{"compound": "gas-phase dissociative ionization e⁻ + Ge(hmds)(OH) → Ge(hmds) + OH⁺ + 2 e⁻", "system": "hmds: bis(trimethylsilyl)amido", "method": "PBE0-D3(BJ)//ωB97X-D3(BJ)", "remark": "not checked against measurements", "0 K thermochemical limit for the reaction [eV]": 17.18}
{"compound": "dissociative electron ionisation of an isolated YCl₂(NiPr₂) molecule into YCl₂⁺, neutral NiPr₂ and 2 outgoing electrons", "method": "PBE0-D3(BJ)//ωB97X-D3(BJ)", "remark": "not checked against measurements", "0 K thermochemical limit for the reaction [eV]": 10.38}
{"compound": "formation of the Fe(CO)₄⁺/PF₃⁻ ion pair in electron collisions with free Fe(CO)₄(PF₃) molecules", "method": "r2SCAN-D4//ωB97X-D3(BJ)", "remark": "not checked against measurements; the double hybrid and the other functionals disagree; a ground state's spin is unsure", "0 K thermochemical limit for the reaction [eV]": 9.69}
{"compound": "the gas-phase ion-pair formation e⁻ + Te(NMe2)2 → Te(NMe2)⁻ + NMe2⁺ (rearranged) + e⁻", "method": "r2SCAN-D4//ωB97X-D3(BJ)", "remark": "not checked against measurements", "0 K thermochemical limit for the reaction [eV]": 5.94}